| Formula | Symmetry | Functional | Remark | GaSH–GaTeH mixing energy (P1 endmembers as reference) [meV atom⁻¹] |
|---|---|---|---|---|
| Ga4TeS3H4 | P1 | rMS-RPBEl | doubtful: it includes the strain energy of another functional's geometry | 27.95 |